Simulation summary

crystal	case	functional	remark	thermodynamic threshold energy at 0 K [eV]
dissociative attachment process e + SiHBrI → Br + SiHI⁻ in the gas phase	-	r2SCAN-D4//ωB97X-D3(BJ)	not checked against measurements	1.29
gas-phase dissociative ionization e⁻ + Ni(OH)(Me-amd) → Ni(OH) + Me-amd⁺ (rearranged) + 2 e⁻	Me-amd: N,N'-dimethylacetamidinato	PBE0-D3(BJ)//ωB97X-D3(BJ)	not checked against measurements	11.85
the gas-phase ion-pair formation e⁻ + Fe(C2H4)(CO)3 → Fe(C2H4)(CO)2⁻ + CO⁺ + e⁻	-	PBE0-D3(BJ)//ωB97X-D3(BJ)	not checked against measurements; a ground state's spin is unsure	13.69
gas-phase formation of a rearranged OAc⁺ ion via e⁻ + ZnCl(OAc) → ZnCl + OAc⁺ + 2e⁻	-	B2GP-PLYP-D3(BJ)//ωB97X-D3(BJ)	not checked against measurements	11.94
the gas-phase dissociative electron attachment e⁻ + Al(MeCp)Me2 → AlMe2⁻ + MeCp	-	r2SCAN-D4//ωB97X-D3(BJ)	not checked against measurements	2.44
the gas-phase dissociative electron attachment e⁻ + acac → CH3C(O)CHCO + CH3⁻	parent molecule: the neutral radical of the acetylacetonato ligand	CCSD(T)//ωB97X-D3(BJ)	not checked against measurements	1.16
ionizing collision of an electron with a free AsO2I molecule producing AsOI + O⁺ + 2e	-	PBE0-D3(BJ)//ωB97X-D3(BJ)	not checked against measurements	16.75
gas-phase dissociative electron attachment e⁻ + GeMe2Cl → GeMe2 + Cl⁻	-	ωB97M-V//ωB97X-D3(BJ)	not checked against measurements; a structure keeps a stray imaginary mode	-0.48
dissociative attachment process e + CoF2Cl → Cl + CoF2⁻ in the gas phase	-	PBE0-D3(BJ)//ωB97X-D3(BJ)	not checked against measurements	0.24
dissociative attachment process e + Zn(GeH3)Cl → Cl⁻ + Zn(GeH3) in the gas phase	-	r2SCAN-D4//ωB97X-D3(BJ)	not checked against measurements	0.96
gas-phase dissociative electron attachment e⁻ + SbH2Me → SbHMe + H⁻	-	r2SCAN-D4//ωB97X-D3(BJ)	not checked against measurements	2.05
dissociative attachment process e + Ti(O)H2 → H + Ti(O)H⁻ in the gas phase	-	CCSD(T)//ωB97X-D3(BJ)	not checked against measurements; some of this molecule's thresholds have a large triples correction	1.66
the gas-phase dissociative ionization e⁻ + MoCl4(NCMe) → MoCl4⁺ + MeCN + 2 e⁻	NCMe: acetonitrile	PBE0-D3(BJ)//ωB97X-D3(BJ)	not checked against measurements	9.63
gas-phase dissociative ionization e⁻ + LaCl3(NHMe2) → LaCl2(NHMe2)⁺ + Cl + 2 e⁻	-	ωB97M-V//ωB97X-D3(BJ)	not checked against measurements	10.67
ion-pair production in the gas phase (e + Ni(C2H4)(CO)2 → CO⁺ + Ni(C2H4)(CO)⁻ + e)	-	ωB97M-V//ωB97X-D3(BJ)	not checked against measurements; the double hybrid and the other functionals disagree	15.34
dissociative attachment process e + PH(NH2) → H + P(NH2)⁻ in the gas phase	-	r2SCAN-D4//ωB97X-D3(BJ)	not checked against measurements; a structure keeps a stray imaginary mode	2.67
dissociative attachment process e + RhCl(CO) → Cl⁻ + Rh(CO) in the gas phase	-	CCSD(T)//ωB97X-D3(BJ)	not checked against measurements; a ground state's spin is unsure	-0.25
gas-phase dissociative electron attachment e⁻ + InMeF → InMe + F⁻	-	r2SCAN-D4//ωB97X-D3(BJ)	not checked against measurements	0.58
ionizing collision of an electron with a free SnFBr3 molecule producing SnFBr2 + Br⁺ + 2e	-	CCSD(T)//ωB97X-D3(BJ)	not checked against measurements	14.69
ion-pair production in the gas phase (e + Ru(CO)5 → CO⁺ + Ru(CO)4⁻ + e)	-	PBE0-D3(BJ)//ωB97X-D3(BJ)	not checked against measurements	13.49
the gas-phase dissociative electron attachment e⁻ + BH2(SiH3) → BH(SiH3)⁻ + H	-	PBE0-D3(BJ)//ωB97X-D3(BJ)	not checked against measurements	3.01
gas-phase dissociative electron attachment e⁻ + SeCl(OEt) → Se(OEt) + Cl⁻	-	B2GP-PLYP-D3(BJ)//ωB97X-D3(BJ)	not checked against measurements	-0.93
ion-pair production in the gas phase (e + SiCl2(NH3) → NH3⁺ + SiCl2⁻ + e)	-	PBE0-D3(BJ)//ωB97X-D3(BJ)	not checked against measurements	9.65
dissociative ionization of gas-phase GeCl(OH)2 by electron impact to give Ge(OH)2⁺ + Cl + 2e⁻	-	CCSD(T)//ωB97X-D3(BJ)	not checked against measurements	11.56
the gas-phase dissociative ionization e⁻ + PCl2(OSiMe3) → PCl2 + OSiMe3⁺ (rearranged) + 2 e⁻	-	B2GP-PLYP-D3(BJ)//ωB97X-D3(BJ)	not checked against measurements	10.36
process e⁻ + Mo(NH2)3 → Mo(NH2)2 + NH2⁻ (dissociative attachment, gas phase)	-	PBE0-D3(BJ)//ωB97X-D3(BJ)	not checked against measurements	2.98
the gas-phase dissociative electron attachment e⁻ + AlH(NHtBu) → AlH⁻ + NHtBu	-	B2GP-PLYP-D3(BJ)//ωB97X-D3(BJ)	not checked against measurements	2.75
gas-phase dissociative ionization e⁻ + BH(NMe3) → BH + NMe3⁺ + 2 e⁻	-	PBE0-D3(BJ)//ωB97X-D3(BJ)	not checked against measurements; a ground state's spin is unsure	8.76
ionizing collision of an electron with a free HNiPr2 molecule producing (CH3)2CHNHCH(CH2)CH3 + H⁺ + 2e	parent molecule: diisopropylamine	CCSD(T)//ωB97X-D3(BJ)	-	17.92
the gas-phase dissociative electron attachment e⁻ + TiOF2 → TiOF + F⁻	-	ωB97M-V//ωB97X-D3(BJ)	not checked against measurements; unsure, as CCSD(T) disagrees	2.86
the gas-phase dissociative electron attachment e⁻ + InH2(tBu) → InH(tBu) + H⁻	-	ωB97M-V//ωB97X-D3(BJ)	not checked against measurements	2.22
Sb⁺ + S⁻ ion-pair channel in gas-phase electron–SbS collisions	-	ωB97M-V//ωB97X-D3(BJ)	not checked against measurements; an atom's spin-orbit lowering may be too small	10.06